First-principles data

compound & space group & functional & calculated band gap [eV] \\
\hline
Na5Ce3O8 & R-3m & r²SCAN+U & 0.00 \\
Sr$_{3}$Mg$_{2}$Cu$_{2}$P$_{4}$ & P$\bar{3}$m1, No. 164 & r²SCAN & 0.50 \\
RuOF$_{2}$ & Pca2$_{1}$, No. 29 & HSE & 2.19 \\
C$_{24}$H$_{44}$N$_{2}$O$_{4}$ & P$\bar{1}$, No. 2 & HSE & 4.77 \\
K$_{2}$Zn$_{5}$P$_{4}$ & Cmcm, No. 63 & r²SCAN & 1.13 \\
ZnGaON & Pca2$_{1}$, No. 29 & GW (G0W0@r²SCAN) & 3.01 \\
LaCrPoO$_{6}$ & P$\bar{3}$1c, No. 163 & HSE & 2.06 \\
D019 WCo$_{3}$ & P6$_{3}$/mmc, No. 194 & r²SCAN & 0.00 \\
Tl$_{3}$BiCl$_{6}$ & P4$_{2}$/m, No. 84 & r²SCAN+rVV10 & 3.11 \\
Ba10N5ClF4 & R-3m & HSE & 1.89 \\
K$_{3}$Mn$_{2}$Br$_{2}$Cl$_{5}$ & I4/mmm, No. 139 & HSE & 5.24 \\
CaFe3Si2O8(OH) & Pnma & HSE & 1.60 \\